Within MACE-MPA-0 (machine-learned potential), the (10-10) Rb2LiTiCl6 surface (space group P-3m1) (slab thickness = 12.1 Å) is found to have a γ_surf of 0.11 J/m².

Within hybrid DFT (HSE06), the (010) surface of Mg2La3In4 (space group C2/m) (9.9 Å film) (remark: doubtful: it includes the strain energy of another functional's geometry) is found to have a γ_surf of 0.97 J/m².

Within HISS, the (1 1 0) YbHg surface (space group Pm-3m) (slab thickness = 15.6 Å) (remark: doubtful: it includes the strain energy of another functional's geometry) is found to have a γ_surf of 0.71 J/m².

The (100) surface of SrInP (space group P4/nmm) (10.7 Å film) was studied in hybrid DFT (HSE06) (remark: doubtful: it includes the strain energy of another functional's geometry), where its γ_surf equals 0.75 J/m².

Within DFT (LDA), the (1 1 0) YZrCo2 surface (space group P4/mmm) (slab thickness = 6.8 Å) (remark: doubtful: it includes the strain energy of another functional's geometry) is found to have a γ_surf of 1.68 J/m².

the (10-11) HfCu2 surface (space group P6/mmm) (slab thickness = 15.6 Å) was studied in optB86b-vdW (remark: doubtful: it includes the strain energy of another functional's geometry), where its γ_surf equals 1.92 J/m².

Within vdW-DF2, the (0001) surface of Ca2Mg4Zn (space group R-3m) (22.2 Å film) is found to have a γ_surf of 0.41 J/m².

the (1 1 0) Ti2Nb2CN3 surface (space group P4/mmm) (slab thickness = 6.5 Å) was studied in DFT (r2SCAN), where its γ_surf equals 1.49 J/m².